First-principles data

Within r2SCAN meta-GGA, Mo6TaTi2 [C2/m] is found to have a unit cell dimension a of 7.813 Å, a unit cell dimension b of 13.28 Å and a unit cell dimension c of 2.768 Å.
Bi-site Sb in BiCuCa [P4/nmm] (on 1 of 8 sublattice sites) was studied in HSEsol, where its density of states within about 0.4 eV of the Fermi energy equals 0.073 states/eV per atom.
Within HSE12, MnN [I4/m] is found to have a density of states within about 0.2 eV of the Fermi energy of 0.076 states/eV per atom.
Within GGA-PBEsol, a 2D sheet of SnPdSe4 is found to have an ionization potential of 5.58 eV.
Zn-site Sb (site 5 of 5) in ordered Mg0.375Zn0.625S0.625Te0.375 [P3m1] (on 1 of 15 sublattice sites) was studied in GGA-PBEsol, where its calculated width of the largest electronic gap close to EF equals 0.431 eV and its calculated ε(lowest unoccupied) − ε(highest occupied) equals 0.000 eV.
A (10-10) slab of PtAs [P6_3/mmc] (d_slab = 10.1 Å) was studied in EV93, where its workfunction equals 4.35 eV.
The (110) surface of SrAu2Ge2 [P4/nmm] (4.4 Å film) was studied in r2SCAN+SOC (remark: doubtful: it includes the strain energy of another functional's geometry), where its E_surf equals 0.76 J m⁻².
Within GGA-PBEsol, WSi7GeC7 [Cm] (large pair separation) is found to have a density of states within about 0.4 eV of the Fermi energy of 0.208 states/eV per atom.
Within r2SCAN meta-GGA, a (11-20) slab of ReCsCl6 [R-3] (d_slab = 14.0 Å) is found to have a magnetic moment per atom of 0.25 μ_B/atom.
Within r2SCAN meta-GGA, Cu-site Mn in L12 CuAu3 (12.5% Mn substitution) is found to have a unit cell dimension a of 4.021 Å, a ⟨d⟩ from the doped site to its 12 NNs of 2.859 Å and a relative change in volume per atom of 0.886 %.
Mo substituting for Ir in B2 IrAl [Pm-3m] (12.5% Mo) was studied in r2SCAN meta-GGA, where its density of states within about 0.4 eV of the Fermi energy equals 0.354 states/eV per atom.
Within r2SCAN meta-GGA, Ir-site Pd in AlCuIrMg [F-43m] (on 1 of 8 sublattice sites) (remark: doubtful) is found to have a density of states within about 0.4 eV of the Fermi energy of 0.357 states/eV per atom.